r2SCAN+rVV10 gives wurtzite AlN doped with In (8.33% of all cation sites), with the dopants restricted to alternating c-planes (Al$_{44}$In$_{4}$N$_{48}$ supercell, zero stress, monodomain) (remark: not checked against measurements) a piezoelectric tensor component e$_{33}$ of 1.43 C/m2, a piezoelectric tensor component e$_{31}$ of -0.60 C/m2, a piezoelectric tensor component e$_{15}$ of -0.34 C/m2 and a piezoelectric stress constant e$_{31}$,f of a clamped thin film of -1.00 C/m2.
r2SCAN meta-GGA predicts that polar orthorhombic (Pca21) ZrO2 with Al on 3.12% of the cation sites, Gd on 3.12% of the cation sites and compensating vacancies on 1.56% of the O sites (stress-free, one quasi-random Zr30AlGdO63 cell, single domain, axis 1 the long one and 3 along the polarization as counted from fluorite) (remark: not checked against measurements) has a piezoelectric tensor component e$_{33}$ of -1.50 C/m2, a piezoelectric tensor component e$_{31}$ of -1.92 C/m2, a piezoelectric tensor component e$_{32}$ of -1.76 C/m2, a piezoelectric tensor component e$_{15}$ of -0.25 C/m2 and a piezoelectric tensor component e$_{24}$ of 0.82 C/m2.
HSE06 hybrid DFT predicts that wurtzite GaN with 25% Zn and 25% Ti on the cation sublattice (zero external stress, random alloy modelled by one Ga$_{24}$Zn$_{12}$Ti$_{12}$N$_{48}$ SQS, no domain walls) (remark: not checked against measurements) has a piezoelectric tensor component e$_{33}$ of 0.96 C/m2, a piezoelectric tensor component e$_{31}$ of -0.33 C/m2, a piezoelectric tensor component e$_{15}$ of -0.17 C/m2 and a piezoelectric stress constant e$_{31}$,f of a clamped thin film of -0.71 C/m2.
DFT-LDA gives wurtzite Al$_{0.67}$Sc$_{0.33}$N:Ti with 6.25% cation-site substitution and 2.08% of cation sites vacant for charge compensation (zero external stress, random alloy modelled by one Al$_{28}$Sc$_{16}$Ti$_{3}$N$_{48}$ SQS, no domain walls) (remark: not checked against measurements) a piezoelectric tensor component e$_{33}$ of 3.77 C/m2, a piezoelectric tensor component e$_{31}$ of -0.88 C/m2, a piezoelectric tensor component e$_{15}$ of -0.14 C/m2 and a piezoelectric stress constant e$_{31}$,f of a clamped thin film of -4.64 C/m2.
HSE06 hybrid DFT predicts that polar orthorhombic (Pca21) HfO$_{2}$ with Gd on 3.12% of the cation sites and Ta on 3.12% of the cation sites (at zero stress, single quasirandom Hf$_{30}$GdTaO$_{64}$ supercell without domain walls, tensor axes: 1 long axis, 3 along P (P = 0 in fluorite)) (remark: not checked against measurements) has a piezoelectric tensor component e$_{33}$ of -1.35 C/m2, a piezoelectric tensor component e$_{31}$ of -2.01 C/m2, a piezoelectric tensor component e$_{32}$ of -1.44 C/m2, a piezoelectric tensor component e$_{15}$ of -0.32 C/m2 and a piezoelectric tensor component e$_{24}$ of 0.56 C/m2.
DFT-LDA gives orthorhombic (oIII, Pca2_1) ZrO$_{2}$ with 1.56% of its oxygen sites left vacant without charge compensation ((111) layer strained -2% along both in-plane axes, Zr$_{32}$O$_{63}$ cell, single ferroelectric domain, long axis labeled 1, polarized along axis 3 relative to the fluorite structure) (remark: not checked against measurements) a piezoelectric tensor component e$_{33}$ of -2.65 C/m2, a piezoelectric tensor component e$_{31}$ of -0.96 C/m2, a piezoelectric tensor component e$_{32}$ of -1.91 C/m2, a piezoelectric tensor component e$_{15}$ of -0.10 C/m2 and a piezoelectric tensor component e$_{24}$ of 0.78 C/m2.
DFT (PBEsol) gives Gd-doped polar orthorhombic ZrO$_{2}$ (Pca2₁) with Gd on 6.25% of cation sites and charge-compensating vacancies on 1.56% of O sites ((001) film with ε$_{xx}$ = ε$_{yy}$ = +3% in the film plane, one quasirandom Zr$_{30}$Gd$_{2}$O$_{63}$ supercell, monodomain, index 1 for the long axis, index 3 for the polarization direction relative to fluorite) (remark: not checked against measurements) a piezoelectric tensor component e$_{33}$ of -2.16 C/m2, a piezoelectric tensor component e$_{31}$ of -3.24 C/m2, a piezoelectric tensor component e$_{32}$ of -2.20 C/m2, a piezoelectric tensor component e$_{15}$ of -0.55 C/m2 and a piezoelectric tensor component e$_{24}$ of 0.57 C/m2.
DFT (PBEsol) gives wurtzite Ga0.75Sc0.25N with B on 2.08% of the cation sites (stress-free, one quasi-random Ga35Sc12BN48 cell, single domain) (remark: not checked against measurements) a piezoelectric tensor component e$_{33}$ of 1.50 C/m2, a piezoelectric tensor component e$_{31}$ of -0.52 C/m2, a piezoelectric tensor component e$_{15}$ of -0.25 C/m2 and a piezoelectric stress constant e$_{31}$,f of a clamped thin film of -1.21 C/m2.